First-principles data

alpha-Al2O3 (R-3c), Hf on Al's site next to a vacancy of Al, charge +1, spin 3/2, about C1 symmetry, nucleus: O with 3 Al at 1.87 to 1.95 Å, with the most spin by r²SCAN on HSE06 geometries (remark: the ground state is unsure; in a test radical the isotropic part was over 25% off the all-electron value) → ¹⁷O A_iso -31.6 MHz, A_dip(¹⁷O) (A∥ = A_iso + 2A_dip) -38.3 MHz
baddeleyite-type HfO2, pair made of Sn on the Hf site and the N interstitial, charge +2, spin 1/2, about C1 symmetry, nucleus: O with 1 N at 1.37 Å and 3 Hf at 2.24 to 2.41 Å, 1.37 Å from the atom with the most spin by DD-PBE0 on HSE06 geometries → ¹⁷O A_iso -12.7 MHz, A_dip(¹⁷O) (A∥ = A_iso + 2A_dip) -20.8 MHz, quadrupolar coupling constant χ of oxygen-17 -11.9 MHz, ∫(ρ↑ − ρ↓) dV over the atom's Voronoi cell 0.106 electrons
monoclinic ZrO2 (P21/c), Ag on Zr's site, charge -2, spin 1/2, about C1 symmetry, nucleus: O with 2 Zr at 1.97 to 2.09 Å and 1 Ag at 2.08 Å, 2.08 Å from the atom with the most spin by DFT-HSE06 → ¹⁷O A_iso -55.2 MHz, A_dip(¹⁷O) (A∥ = A_iso + 2A_dip) -17.6 MHz, quadrupolar coupling constant χ of oxygen-17 -3.10 MHz, ηQ 0.32, ∫(ρ↑ − ρ↓) dV over the atom's Voronoi cell 0.105 electrons, s-orbital spin population in the atom's PAW sphere 0.007 electrons
MgO (Fm-3m), F on O's site next to F on O's site, charge +1, spin 1/2, about D2h symmetry, nucleus: O with 6 Mg at 2.09 to 2.10 Å, 4.66 Å from the atom with the most spin, mean of 8 alike by PBEsol on HSE06 geometries (remark: this charge is never the stable one) → ¹⁷O A_iso -15.9 MHz, A_dip(¹⁷O) (A∥ = A_iso + 2A_dip) -0.09 MHz, quadrupolar coupling constant χ of oxygen-17 0.04 MHz, ∫(ρ↑ − ρ↓) dV over the atom's Voronoi cell 0.003 electrons
α-quartz SiO2 (P3221), Hf on Si's site next to S on O's site, charge +1, spin 1/2, about C1 symmetry, nucleus: O with 2 Si at 1.60 to 1.62 Å, 3.05 Å from the atom with the most spin, the higher in isotropic coupling's size of 2 such by DFT-HSE06 → ¹⁷O A_iso -2.25 MHz, A_dip(¹⁷O) (A∥ = A_iso + 2A_dip) -2.15 MHz, quadrupolar coupling constant χ of oxygen-17 -5.05 MHz, ηQ 0.18, ∫(ρ↑ − ρ↓) dV over the atom's Voronoi cell 0.012 electrons, PAW-sphere p spin population of the atom 0.009 electrons
tetragonal HfSiO4 (I4_1/amd, No. 141), pair made of P on the Si site and Y on the Hf site, charge -1, spin 1/2, about C1 symmetry, nucleus: O with 1 P at 1.61 Å and 2 Hf at 2.19 to 2.30 Å, 1.61 Å from the atom with the most spin by r²SCAN on HSE06 geometries (remark: this charge is never the stable one; in a test radical the isotropic part was over 25% off the all-electron value) → ¹⁷O A_iso -31.8 MHz, A_dip(¹⁷O) (A∥ = A_iso + 2A_dip) -5.41 MHz
HfZrO4 (Pc, No. 7), pair made of F on the O site and Ga on the Hf site, polar orthorhombic phase, Hf and Zr in alternate (001) planes, charge -1, spin 1/2, on the O site with 2 Hf and 1 Zr at a mean 2.11 Å, about C1 symmetry, nucleus: O with 2 Zr at 2.07 to 2.14 Å and 1 Hf at 2.10 Å, 2.77 Å from the atom with the most spin by DFT-HSE06 (remark: this charge is never the stable one) → ¹⁷O A_iso -42.3 MHz, A_dip(¹⁷O) (A∥ = A_iso + 2A_dip) -3.75 MHz, quadrupolar coupling constant χ of oxygen-17 1.24 MHz, ηQ 0.85, ∫(ρ↑ − ρ↓) dV over the atom's Voronoi cell 0.051 electrons, s-orbital spin population in the atom's PAW sphere 0.005 electrons